Q: What does optB88-vdW//rev-vdW-DF2 give for the elementary step NH2NH* + * → NHNH* + H* on Mo(110) (remark: the same calculation in rev-vdW-DF2 missed its lab check)?
A: The energy barrier for the surface reaction from the adsorbed initial state is 1.02 eV.

Task: estimate the DFT (PBEsol) result for the Sb_Si substitutional defect at the Σ11 (113) symmetric [1-10]-tilt grain boundary in fluorite CoSi2 (one solute atom per 0.94 nm²) (remark: not checked against measurements; the fracture surfaces are metastable).
Answer: free-surface minus interface segregation energy per solute atom (Rice-Wang, negative = embrittling), with the solute at its as-cleaved surface site -1.01 eV

Q: What does HSE06 on r2SCAN geometries give for an In atom (neighbours O at 2.07, 2.11, 2.12, 2.16 and 2.19 Å; nearest metal Zn at 2.97 Å; 4.34 Å from the defect) at an O vacancy (charge +1; the missing O was bonded to 1 In, 1 Ga and 2 Zn; nearest metals Ga at 1.6 Å, In at 2.1 Å, Zn at 2.5 Å, Zn at 2.5 Å and Zn at 3.7 Å) in amorphous InGaZnO4 (cooled at 3 K/ps) (remark: a learned potential made the glass; this form is never the stable one in HSE06)?
A: The s-like net spin within the atom's PAW radius is 0.003 electrons, the α minus β p-electron population in the atom's PAW sphere is 0.002 electrons and the l = 2 spin population in the atom's PAW augmentation sphere is 0.001 electrons.

Task: estimate the ωB97M-V//r2SCAN+rVV10 with a CCSD(T) cluster correction result for the etch step (*O)3Si(OH) + HF(g) → (*O)3SiF + H2O(g) (HF replacing OH, with a neighbouring group of the surface as the proton's relay) on amorphous SiO2 surface with 4.1 OH nm⁻² (at a site where one Si atom starts bonded to O at 1.59, O at 1.61, O at 1.64, O at 1.65 Å, 1.45 nm² cell) (remark: not checked against measurements; one patch of a glass that a learned potential made; one site of one small amorphous model; the surface is metastable, as it has a lower form).
Answer: initial-state adsorption energy E_ads (negative values indicate binding) -0.68 eV, reaction energy from the separated reactants to the separated products -0.34 eV, ΔE from separated reactants to adsorbed products, prior to desorption -0.37 eV and reaction energy of the product desorption step 0.03 eV

Task: estimate the ωB97M-V/SMD//B3LYP-D4 result for the wet chemical oxidation of the Si-Si bond in silicon (cluster model Si(SiH3)2F-SiH3) by aqueous HO2⁻ (3 further explicit waters, etchant at 1 mol/L, multistep oxidation) (remark: this method missed its lab check).
Answer: electronic energy of the pre-reaction complex with respect to the separated reactants -39.3 kJ/mol, ΔE_elec of the first intermediate (adduct) vs. separated reactants -47.2 kJ/mol, electronic energy of the second transition state relative to the separated reactants (Si-O forms and Si-O breaks) -44.5 kJ/mol, electronic energy of the second intermediate relative to the separated reactants (with the bond whole) -57.9 kJ/mol, electronic energy of the third transition state relative to the separated reactants (Si-O forms and Si-O breaks) -48.4 kJ/mol and relative electronic energy of intermediate 3 (adduct, separated reactants as zero) -94.2 kJ/mol

Task: estimate the scalar-relativistic r2SCAN result for an isolated neutral Fe–Os atom pair (lowest electronic state found, spin-unrestricted).
Answer: S² expectation value at an internuclear distance of 0.3 Å 2.01, S² expectation value at an internuclear distance of 0.35 Å 2.01, S² expectation value at an internuclear distance of 0.4 Å 2.01, S² expectation value at an internuclear distance of 0.45 Å 2.02, S² expectation value at an internuclear distance of 0.5 Å 2.03 and S² expectation value at an internuclear distance of 0.6 Å 6.01

Q: What does r2SCAN meta-GGA give for an O atom (bonded to 1 Ga and 2 Zn at 1.92 to 2.06 Å) in non-crystalline In–Ga–Zn oxide with [In]:[Ga]:[Zn] = 1:3:2 (defect-free, quenched sample 7) (remark: such values missed their lab check; a learned potential made the glass)?
A: The ¹⁷O QCC (C_Q) is 3.57 MHz and the quadrupolar asymmetry is 0.82.

Task: estimate the B2GP-PLYP-D3(BJ)//ωB97X-D3(BJ) result for the gas-phase dissociation InMe2(CH2Ph) → InMe2 + CH2Ph (remark: not checked against measurements; spin-contaminated).
Answer: bond strength (BDE, 0 K) 2.40 eV

Q: What does rev-vdW-DF2 give for Mo(NH2)Br2(ads) on β-Mo2N(001) (Mo/N-term.) (remark: some starts fell apart, so it may be short-lived)?
A: The q_ads (Bader) is -0.75 e, the ΔΦ (after minus before adsorption) at one adsorbate per 1.08 nm² is 0.07 eV and the largest harmonic frequency of the adsorbed species is 3422 cm⁻¹.

Q: What does ωB97M-V//ωB97X-D3(BJ) give for gaseous OsS2⁻ (anion of: osmium disulfide)?
A: The 2S+1 (ground state) is 2.

Q: What does HSE06 on r2SCAN+rVV10 geometries give for monoclinic (P21/c) Hf0.5Zr0.5O2 with Gd on 6.25% of the cation sites and compensating vacancies on 1.56% of the O sites (clamped to the polar phase's (001) plane at -3% biaxial strain, in its own lowest orientation, one quasi-random Hf15Zr15Gd2O63 cell) (remark: not checked against measurements)?
A: The energy above the polar Pca2_1 film is -32.4 meV per formula unit.

Q: What does r2SCAN+rVV10 give for imidazole adsorbed on W(110), with half a layer of O in threefold hollows (2×1) (coverage 0.88 per nm², intact) (remark: at best metastable, as a reacted form is lower in r2SCAN+rVV10)?
A: The adsorbate net charge from Bader analysis is 0.11 e and the adsorbate-induced work function change is -1.81 eV.

Q: What does r2SCAN meta-GGA give for the Shockley partial with its Burgers vector at 30° to the dislocation line in GaSb (space group F-43m) (Burgers vector 1/6⟨112⟩, line along ⟨110⟩, glide plane (111), core structure: Ga core: glide set, with its core atoms paired along the line; Sb core: glide set, unreconstructed, dipole array with cores 21 Å apart) (remark: the same calculation in HSE06 missed its lab check; the cell has little or no gap, so it may not be converged; bands overlap or are partly filled)?
A: The E_HOMO − E_VBM(bulk) over both dislocation cores, with bulk Eg = 0.42 eV is 0.03 eV and the lowest unoccupied level relative to the bulk VBM (over both cores, bulk band gap 0.42 eV) is 0.02 eV.

Task: estimate the HSE06 on r2SCAN geometries result for an O atom (bonded to 2 Ga and 1 Zn at 1.81 to 1.98 Å) in amorphous Ga-Zn oxide (Ga:Zn = 1:1) (defect-free, quenched sample 1) (remark: such values missed their lab check; a learned potential made the glass).
Answer: ¹⁷O QCC (C_Q) 4.99 MHz

Task: estimate the RPBE result for a 4-atom Pt cluster on bare cubic TaN(100), distorted (unreacted with the surface) (remark: the same calculation in r2SCAN+rVV10 missed its lab check; rests on an intact structure that is metastable against reacting with the surface; a soft, vacancy-free slab, unlike the real crystal).
Answer: energy of the heaped or upright form less the flat-lying form 1.79 eV

Task: estimate the transition-state theory on optB88-vdW//r2SCAN+rVV10 (no better than guessing on published processes) result for the initial uptake of bis(cyclopentadienyl)dimethylhafnium with no inhibitor on amorphous Si3N4 with 4.3 NH2 and 4.3 NH per nm² versus amorphous SiO2 with 4.1 OH per nm² (precursor at 10 Pa) (remark: r2SCAN+rVV10 missed its lab check on sticking probabilities; first steps on ideal surfaces, not a film's selectivity; one patch of a glass that a learned potential made; the slab has a lower form; this approach missed its lab check on selectivity).
Answer: base-10 logarithm of the uptake rate on Si3N4 normalized to that on SiO2 at 150 °C -7.0, base-10 logarithm of the uptake rate on Si3N4 normalized to that on SiO2 at 250 °C -7.0 and base-10 logarithm of the uptake rate on Si3N4 normalized to that on SiO2 at 350 °C -7.0

Task: estimate the HSE06 ΔSCF on r2SCAN+rVV10 geometries result for a surface O atom (bonded to 2 Hf, and to Si of the adsorbate; 0.6 Å below the adsorbate-free surface's top heavy atom) beside the adsorbed product of the step O-H* + SiMe3(NMe2) → O-SiMe3* + HNMe2 on surface-hydroxylated m-HfO2(-111) (2.3 OH_t and 2.3 OH_br per nm²) (coverage 0.76 per nm²) (remark: its lab check passed, but had no case like this; the product may have lower forms).
Answer: O 1s core-electron binding energy (CEBE) from the adsorbate-free substrate's vacuum level on a scale anchored to one measured line 536.08 eV and O 1s binding energy shift relative to the substrate peak 0.88 eV

Task: estimate the PBE0-D3(BJ)//ωB97X-D3(BJ) result for the gas-phase dissociative ionization e⁻ + Mo(NtBu)2H2 → Mo(NtBu)2H + H⁺ + 2 e⁻ (remark: not checked against measurements).
Answer: thermochemical threshold at 0 K 16.60 eV

Q: What does r2SCAN meta-GGA give for lanthanum and molybdenum co-doped ZrO2, monoclinic P21/c polymorph, 6.25% and 3.12% of cation sites respectively (stress-free, one quasi-random Zr29La2MoO64 cell) (remark: not checked against measurements)?
A: The orientationally averaged ε∞ is 4.90.

Q: What does optB88-vdW//rev-vdW-DF2 give for the reaction Ni(tmeda)* → Ni* + tmeda* on Ni(111) (tmeda: tetramethylethylenediamine) (remark: this method puts whole depositions too far uphill)?
A: The reaction energy E_rxn, non-interacting separate adsorbates is 0.95 eV.

Task: estimate the DD-RSH-CAM result for a tantalum dopant on an aluminum site in rhombohedral AlF3.
Answer: distance between Ta and its nearest neighbor F in the -1 charge state 1.91 Å, Δr(Ta) from the lattice site, q = -1 0.60 Å, distance between Ta and its nearest neighbor F in the -2 charge state 2.01 Å and Δr(Ta) from the lattice site, q = -2 0.60 Å

Q: What does transition-state theory on HSE06-D3(BJ)//r2SCAN+rVV10 give for the reaction SiH2Cl2(g) → SiHCl2* + H* (dissociative adsorption) at two top atoms that surface each other across a trough (bare Si and bare Si) on otherwise H-terminated Si(110) (1.25 nm² cell) (remark: r2SCAN+rVV10 missed its lab check on barriers; a barrierless path may exist)?
A: The log10 of the reaction rate per free site in s⁻¹ from the gas at 1 Torr and 400 °C is 4.5, the log10 of the reaction rate per free site in s⁻¹ from the gas at 1 Torr and 600 °C is 4.0, the log10 of the reaction rate per free site in s⁻¹ from the gas at 1 Torr and 800 °C is 3.7 and the log10 of the reaction rate per free site in s⁻¹ from the gas at 1 Torr and 1000 °C is 3.5.

Q: What does B2GP-PLYP-D3(BJ)//ωB97X-D3(BJ) give for O⁻ production by DEA to gas-phase Nb(O)H3 with NbH3 as the neutral fragment (remark: not checked against measurements; a structure keeps a stray imaginary mode)?
A: The thermochemical threshold at 0 K is 6.82 eV.

Task: estimate the scalar-relativistic LDA result for an isolated neutral As–Ta atom pair (lowest electronic state found, relative to the separate atoms) (remark: not checked against measurements).
Answer: pair potential V(r) at r = 0.8 Å 476.9 eV and pair potential V(r) at r = 0.9 Å 290.5 eV